DFT results

With HSE12s, we obtain for the (010) RaS<sub>2</sub> surface (C2/c, #15) (t<sub>film</sub> = 4.8 Å) a computed electronic band gap of 3.0 eV.
With r²SCAN, we obtain for Y<sub>2</sub>ZrP<sub>3</sub> (I4/mmm, #139) (remark: doubtful: the average over energy may be far from the value at the Fermi level itself, and can even change the other way) a density of electronic states g(E) within roughly 0.4 eV on either side of the Fermi level of 0.273 states/eV per atom.
Calculations on the (110) Ti<sub>2</sub>CrZn surface (P4/mmm, #123) (t<sub>film</sub> = 4.3 Å) with r²SCAN yield a computed electronic band gap of 0.0 eV.
Calculations on substitutional vanadium on the Hf site (site 5 of 5) in ordered HfSe<sub>1.4</sub>Te<sub>0.6</sub> (P3m1, #156) (sublattice concentration 1/15) with rVV10 yield a substitutional energy of 1.9 eV.
Calculations on substitutional Zn on the Ag site (ZnAg) in PtAg<sub>2</sub>Cu<sub>3</sub> (Pmmm, #47) (sublattice concentration 1/12) with r²SCAN yield a unit-cell parameter a of 2.763 angstrom, a unit-cell parameter b of 3.698 angstrom, a c-axis lattice parameter of 8.244 angstrom, an average nearest-neighbor distance at the 12-coordinate dopant site of 2.705 angstrom and a volumetric strain based on volume per atom of -0.732 %.
With HSE, we obtain for substitutional Fe on the Mg site (FeMg) in karrooite (MgTi<sub>2</sub>O<sub>5</sub>) (sublattice concentration 1/6) (remark: doubtful: it includes the strain energy of another functional's geometry) a substitutional energy of 2.7 eV.
With LDA, we obtain for a neutral Cs monovacancy (VCs) in Cs<sub>2</sub>SnHgBr<sub>6</sub> (Fm-3m, #225) (40-atom cell, chemical potentials of the pure elements) (remark: doubtful) an E<sub>form</sub> of 3.7 eV.
With HISS, we obtain for La<sub>4</sub>AlInO (I4mm, #107) an atomic volume of 30 Å³/atom.
Calculations on BaAgGa6 (P4/mmm) with HSE (remark: doubtful: the average over energy may be far from the value at the Fermi level itself, and can even change the other way) yield a density of electronic states g(E) within roughly 0.4 eV on either side of the Fermi level of 0.260 states/eV per atom.
With MACE-MPA-0 (machine-learned potential), we obtain for WRh5 (P-62m) a formation energy of -0.2 eV/atom.
Calculations on the (10-10) beta-Cr<sub>2</sub>N surface (t<sub>film</sub> = 12.3 Å) with MACE-MPA-0 (machine-learned potential) yield a surface energy of 2.6 J m-2.
Calculations on Ni<sub>3</sub>Ge<sub>2</sub> (R-3m, #166) with r²SCAN+rVV10 yield a density of electronic states g(E) within roughly 0.2 eV on either side of the Fermi level of 0.564 states/eV per atom.
Calculations on a URu2Si2(1 0 0) slab (#139) (4.1-Å-thick slab) with GGA-PBEsol (remark: not the ground state) yield a density of electronic states g(E) within roughly 0.2 eV on either side of the Fermi level of 1.687 states/eV per atom, an electron spin polarization in an energy window around E<sub>F</sub> of 52.83 % and a largest single-site spin moment (m<sub>max</sub>) of 1.698 Bohr magnetons.
Calculations on K<sub>2</sub>TeBr<sub>4</sub>I<sub>2</sub> (C2/m, #12) with vdW-DF-cx yield a m<sub>e</sub>* of 0.71 m_e.
Calculations on substitutional Te on the Cl site (TeCl) in Cs<sub>4</sub>HClBr<sub>2</sub> (P2/m, #10) (sublattice concentration 1/4) with GGA-PBEsol yield a substitutional energy of 3.7 eV.
Calculations on substitutional Sb on the Ge site (SbGe) in BaAuAl<sub>2</sub>Ge (I4mm, #107) (sublattice concentration 1/5) with r²SCAN yield a density of electronic states g(E) within roughly 0.4 eV on either side of the Fermi level of 0.298 states/eV per atom.
Calculations on Au substituting for Pt (4-fold site) in Y2Pt3ZnGa4 (C222) (1 in 9) with optB88-vdW yield a density of electronic states g(E) within roughly 0.4 eV on either side of the Fermi level of 0.503 states/eV per atom.
Calculations on neutral antisite Ca on the Bi sublattice (CaBi) in Ca<sub>5</sub>Bi<sub>3</sub>O<sub>12</sub> (P-62m, #189) (40-atom cell, chemical potentials of the pure elements) with r²SCAN yield an E<sub>form</sub> of -2.3 eV.
With GGA-PBEsol, we obtain for the (100) MgPt<sub>2</sub>Ni surface (I4/mmm, #139) (t<sub>film</sub> = 7.8 Å) (remark: doubtful) an electron spin polarization in an energy window around E<sub>F</sub> of -40.44 %.
Calculations on Pd<sub>3</sub>TeS<sub>2</sub> (R32, #155) with MS-PBEl yield a density of electronic states g(E) within roughly 0.4 eV on either side of the Fermi level of 0.553 states/eV per atom.
With MACE-MPA-0 (machine-learned potential), we obtain for a neutral Ga monovacancy (VGa) (site 2 of 3) in Ga<sub>3</sub>Al<sub>3</sub>N<sub>5</sub>P (Pm, #6) (24-atom cell, chemical potentials of the pure elements) an E<sub>form</sub> of 1.7 eV.
With r²SCAN, we obtain for the (11-20) surface of Ti2WMoC4 (R3m) (4.6 Å film) a density of electronic states g(E) within roughly 0.2 eV on either side of the Fermi level of 0.443 states/eV per atom.
Calculations on substitutional Al on the Zn site (AlZn) in Rh<sub>2</sub>NiZn<sub>4</sub> (I4/mmm, #139) (sublattice concentration 1/16) with GGA-PBEsol yield a density of electronic states g(E) within roughly 0.4 eV on either side of the Fermi level of 0.260 states/eV per atom.
Calculations on the (11-20) AlBN<sub>2</sub> surface (R3m, #160) (t<sub>film</sub> = 8.5 Å) with r²SCAN yield a surface energy of 1.4 J m-2.